Calculated properties

Calculations on tetragonal Sc<sub>2</sub>NiAl [#123] with PBEsol yield an elastic Debye temperature of 420.2 K.

Calculations on cubic HfRuIrAl [#216] with r2SCAN+rVV10 yield a formation energy of -1.07 eV per atom.

Calculations on AgRhS2 [R-3m] with HISS yield a volume of 19.2 Å³ per atom.

Calculations on tetragonal BePbN<sub>2</sub> [#122] (cell parameters taken from BeGeN<sub>2</sub>) with DD-RSH-CAM+SOC yield a calculated smallest direct gap of 1.752 eV.

Calculations on 2H-carborundum (uniaxial [11-20] strain of +1%) with SOGGA11-X yield a calculated band gap of 5.06 eV. As measured, unstrained SiC (2H, P63mc) has a band gap of 3.3 eV (indirect).

With r2SCANh, we obtain for tetragonal Mg<sub>2</sub>HgO<sub>3</sub> [#131] a volume of 16.8 Å³ per atom.

Calculations on trigonal KAsS<sub>2</sub> [#164] with BEEF-vdW yield a bulk modulus of 43 GPa.

Calculations on rhombohedral Cs<sub>2</sub>Ge<sub>2</sub>O<sub>3</sub> [#166] with r2SCAN yield a volume of 23.8 Å³ per atom.

Calculations on cubic HfTa [#227] (cell parameters taken from HfW) with PET-OMAD-S (machine-learned potential) (remark: without LO-TO splitting) yield a highest zone-center phonon of 167 cm⁻¹.

With r2SCAN, we obtain for monoclinic HgZn<sub>2</sub>Te<sub>3</sub> [#5] a lattice constant a of 7.823 Å, a lattice constant b of 4.276 Å, a lattice constant c of 10.11 Å, a density of 7.032 g/cm³, a mean distance to the nearest neighbour of 2.676 Å and a β of the conventional cell of 93.77 °.

Calculations on La2IrCuC [P4/mmm] with SevenNet-0 (machine-learned potential) (remark: without LO-TO splitting) yield a highest zone-center phonon of 607 cm⁻¹.

With SevenNet-l3i5 (machine-learned potential), we obtain for orthorhombic Y<sub>2</sub>Mn<sub>4</sub>SnSi<sub>3</sub> [#38] a transverse speed of sound in a polycrystal of 2.935 km/s and an elastic Debye temperature of 381.1 K.

With PET-OMat-S (machine-learned potential), we obtain for orthorhombic CuAgO [#63] a volume of 14.1 Å³ per atom.

With HSE06+BSE, we obtain for trigonal Sc<sub>3</sub>Y<sub>2</sub>GaN<sub>6</sub> [#156] (cell parameters taken from Sc<sub>3</sub>In<sub>2</sub>GaN<sub>6</sub>) a refractive index at 589 nm with excitons of 2.617.

Calculations on trigonal Sc<sub>3</sub>InAl<sub>2</sub>N<sub>6</sub> [#164] (cell parameters taken from Sc<sub>3</sub>GaAl<sub>2</sub>N<sub>6</sub>) with TASK yield a calculated band gap of 1.89 eV.

With MACE-MPA-0+D3(BJ) (machine-learned potential), we obtain for monoclinic ordered MgBr<sub>0.5</sub>I<sub>1.5</sub> [#6] (uniaxial [010] strain of +1.5%) a lowest optical phonon at the zone centre (negative if imaginary) of 61.77 cm⁻¹.